Calculated properties

[hybrid DFT (HSE06)] MgO, Sc_Mg-Hᵢ pair, charge +1, spin 1/2, about C3v symmetry, nucleus: Mg with 1 H at 1.88 Å and 6 O at 2.04 to 2.24 Å, 1.88 Å from the atom with the most spin, mean of 3 alike (remark: this charge is never the stable one; the isotropic part lacks core polarization): magnesium-25 hyperfine interaction along the principal axis of weakest coupling = 1.48 MHz, intermediate-magnitude principal value of the ²⁵Mg hyperfine tensor = 3.01 MHz, largest-magnitude ²⁵Mg A-tensor eigenvalue = 3.04 MHz
[HSE06 ΔSCF on r²SCAN+rVV10 geometries] bare InP(110), surface In atom (bonded to 3 P, and to Cl of the adsorbate; 0.5 Å below the adsorbate-free surface's top heavy atom) beside intact adsorbed SiMe3Cl, coverage 0.68 per nm² (remark: its lab check passed, but had no case like this; its calibration, in a metal, may not carry over): E_B(In 3d5/2) (adsorbate-free surface E_vac = 0, calibrated to one experimental line) = 449.44 eV
[hybrid DFT (HSE06)] orthorhombic HfO₂ (space group Pca2₁), Mg_Hf-Si_Hf pair, charge -1, spin 1/2, about C1 symmetry, nucleus: Mg with 6 O at 2.03 to 2.40 Å, part of the defect, 2.84 Å from the atom with the most spin (remark: this charge is never the stable one; the electron may be partly the host's own): ²⁵Mg nuclear quadrupole coupling constant = -6.09 MHz, asymmetry parameter η = 0.82, local spin population from Voronoi analysis = 0.000 electrons
[DFT (PBEsol)] diffusion of the interstitial F along the Σ5 (310)[001] symmetric tilt grain boundary in fluorite NiSi2 (remark: not checked against measurements): migration barrier E_m, [001] direction = 1.82 eV, migration barrier E_m, [13̄0] direction = 1.93 eV, lowest-direction migration energy relative to bulk = 0.66 eV, migration barrier in the easiest direction minus the bulk's, plus the segregation energy = -1.41 eV
[rev-vdW-DF2] the reaction NH2NH* → NH2* + NH* on Pt(111): N–N distance at the transition state (breaking bond) = 2.36 Å, ν‡ (magnitude of the imaginary frequency, fixed slab) = 281 1/cm, total net Bader charge of the adsorbed species in the TS geometry = -0.42 e, E_ZPE(TS) − E_ZPE(IS) = -0.17 eV
[DFT (r2SCAN)] a-InGaZnO (In:Ga:Zn = 1:4:1), O atom (of a hydroxyl; neighbours Ga at 1.87 Å (which has 4 O), Ga at 2.15 Å (5 O), In at 2.34 Å (6 O); H at 0.995 Å; 1.0 Å from the defect) at interstitial H (charge +1; as a hydroxyl; nearest metals Ga at 2.2 Å, Zn at 2.4 Å, Ga at 2.7 Å, In at 2.8 Å and In at 2.9 Å) (remark: such values missed their lab check; a learned potential made the glass; the sign means little, as η is near 1): ¹⁷O quadrupole coupling constant (C_Q) = 4.29 MHz, electric field gradient asymmetry parameter = 0.90
[HSE06-D3(BJ)//r²SCAN+rVV10] NH₂/NH-terminated β-Si₃N₄(0001) (6.0 and 6.0 nm⁻², respectively), reaction N-H* + B(OEt)3 → N-B(OEt)2* + EtOH (first ligand exchange), simulation box cross-sectional area: 1.50 nm2 (remark: r2SCAN+rVV10 missed its lab check on barriers): E_a (from the adsorbed state) = 1.31 eV, energy of the activated complex with the isolated reactants taken as zero = 0.53 eV, reverse activation energy relative to the adsorbed products = 0.97 eV, overall E_a (max. rise from any state to a later state, incl. desorption) = 1.31 eV
[DFT (r2SCAN)] a-InGaZnO (In:Ga:Zn = 1:2:1), Ga atom (bonded to 5 O; 3.07 Å from the defect) at interstitial H (charge +1; as a hydroxyl; nearest metals Zn at 2.2 Å, Zn at 2.6 Å, Ga at 2.7 Å, Ga at 2.8 Å and In at 2.9 Å) (remark: not checked against measurements; a learned potential made the glass; without the cell's charged background, about 0.2 eV higher per unit of positive charge; with the core hole its sign may differ): initial-state gallium 1s core-electron binding energy minus its mean value in the film without defects = 0.09 eV, initial-state ΔBE(Ga 1s) vs. the same atom without the defect = -0.01 eV
[DFT (r2SCAN)] a-InGaZnO (In:Ga:Zn = 5:1:3), O atom (bonded to 4 In; to 3 In without the defect; 3.59 Å from the defect) at an O vacancy holding one H (charge -1; as H on metal; the missing O was bonded to 3 In and 1 Zn; nearest metals In at 2.0 Å, In at 2.0 Å, Zn at 2.3 Å, In at 2.5 Å and In at 3.7 Å) (remark: such values missed their lab check; a learned potential made the glass; it may ionize in a larger cell; metals trap two of the electrons, and in HSE06 such forms are almost never as stable as charge +1): ¹⁷O quadrupole coupling constant (C_Q) = 3.02 MHz, electric field gradient asymmetry parameter = 0.69
[rev-vdW-DF2] Al(CH₃)₂Cl adsorbate on the Al-terminated θ-CuAl₂(001) surface carrying 2.2 hfac nm⁻², 1.83 nm² cell, hfac: hexafluoroacetylacetonate (remark: this method missed its lab check on clean surfaces; the layer rearranges into a lower form than its reference; the layer has a lower arrangement that the search missed; the search may have missed a lower arrangement of the layer; the clean surface's cell may differ in width; it binds differently on the clean surface): change in adsorbate binding energy from the clean surface (positive = weakened, negative = strengthened) = 0.43 eV
[ωB97X-D3(BJ)] gaseous Ir(NH2)2Cl3: molecular dipole moment = 3.81 D
[optB86b-vdW on r²SCAN geometries] hexagonal TaSi₂ (space group P6₂22), tin diffusion via vacancies, substitutional on the Si site, paired with a Si vacancy, chemical potentials limited by the elemental phases or spontaneous vacancy formation, competing compounds neglected (remark: the same calculation in r2SCAN missed its lab check; diffusion in real samples may be far faster): Q with thermal equilibrium vacancies (Ta-rich limit) = 1.80 eV, Q with thermal equilibrium vacancies (Si-rich limit) = 2.48 eV
[r²SCAN+rVV10] amorphous-phase AlOF, ligand transfer F* + AlCl2(CH3) → Cl* + AlFCl(CH3), which hands Cl to a top Al atom (originally bonded to 4 F and 2 O), periodic surface cell, 1.39 nm² in area (remark: this method missed its lab check on barriers; a lower path may exist; one site of one small amorphous model; the barrier may be largely the molecule's release from another site; the starting site has a lower form): intrinsic activation energy (relative to the adsorbed reactant) = 1.36 eV, relative energy of the transition state, with the separated reactants as zero = -0.38 eV, reverse activation energy from the adsorbed products = 1.11 eV
[r²SCAN+rVV10] Ti substituting for Al at the coincidence interface of Al-terminated θ-CuAl2(001) with two sheets of graphene, interfacial area of 1.08 nm² per solute, 3:20 surface-cell matching, rotated 15°, strains of 3.5% and -0.4% applied to the graphene (remark: not checked against measurements; an idealized interface, with no sites tried inside the graphene): ΔE_FS of a substitutional solute, bulk CuAl₂ site to CuAl₂ fracture surface (negative if bound) = 0.08 eV
[rev-vdW-DF2] HCOO* on Mo(321) at an acac precoverage of 1.8 nm⁻², 1.67 nm² cell, acac: acetylacetonate (remark: the layer has a lower arrangement that the search missed): shortest interfacial O–Mo bond, adsorbate O to surface Mo = 2.15 Å, shortest interfacial C–Mo bond, adsorbate C to surface Mo = 2.31 Å, maximum O-C bond length within the adsorbate = 1.39 Å, C–H bond distance in the adsorbate = 1.10 Å
[optB88-vdW//rev-vdW-DF2] SiH₃CH₃* → CH₃* + SiH₃* on silicon-terminated tetragonal MoSi₂(112) with 6.5 preadsorbed Br/nm², slab area 1.24 × 10⁻¹⁴ cm² per cell (remark: the same calculation in rev-vdW-DF2 missed its lab check on clean surfaces' barriers; the surface itself rearranges; the layer rearranges into a higher form than its reference, and a lower one may exist; the layer has a lower arrangement that the search missed): reverse reaction barrier with respect to separately adsorbed products = 2.66 eV